Computed values

first transition state in aqueous cleavage of the Si-N bond of Si(NHSiH₃)₂(NH₂)-NH₂ (cluster model of silicon nitride) by HF with HCl, 3 further explicit waters, etchant at 1 mol/L, its parts already together, associative path; at this point: Si-F forms
functional: B3LYP-D4/C-PCM
distance between the central Si and the leaving N: 1.820 Å
imaginary frequency magnitude: 83 cm-1
incipient Si–F bond length: 2.536 Å
entering group–reaction centre–leaving group angle: 71 deg

second intermediate (INT2) in Si-N bond cleavage by HF₂⁻(aq) in silicon nitride represented by the cluster Si(OH)₃-NHSiH₃, 2 further explicit waters, etchant at 1 mol/L, associative path; at this point: adduct
functional: B3LYP-D4/C-PCM
distance between the central Si and the leaving N: 1.987 Å
silicon–fluorine distance in the new bond: 1.710 Å
new bond–leaving group bond angle: 175 deg

third transition state for Si–N bond breaking in silicon nitride wet etching by aqueous HF₂⁻ (cluster model SiF₃-N(SiH₃)₂), 1 further explicit water, etchant at 1 mol/L, associative path; at this point: Si-N breaks
functional: B3LYP-D4/C-PCM
distance between the central Si and the leaving N: 2.827 Å
imaginary frequency magnitude: 43 cm-1

second transition state of the Si-N bond-breaking wet-etch reaction of Si(NH₂)(OH)₂-NHSiH₃ (SiN_x cluster model) with aqueous H₂PO₄⁻, 3 further explicit waters, etchant at 1 mol/L, associative path; at this point: H transfer
functional: B3LYP-D4/C-PCM
distance between the central Si and the leaving N: 1.879 Å
imaginary frequency magnitude: 950 cm-1